Mg₃Pd₄Ga₂ (P3̄m1), (0001) biaxial strain, ε = -1.2% by SOGGA → V/N 14.9 Å³ per atom
RhNiCu₃Al₅ (P4mm) by MACE-MPA-0 (machine-learned potential) → V/N 12.9 Å³ per atom